Calculated properties

According to r²SCAN, tetragonal La₂Au₃ZnGe₄ (P4̄m2) has a mean Bader basin volume (La) of 22.6 Å³, a mean Bader basin volume (Au) of 24.0 Å³, a mean Bader basin volume (Zn) of 15.8 Å³ and a mean Bader basin volume (Ge) of 18.7 Å³.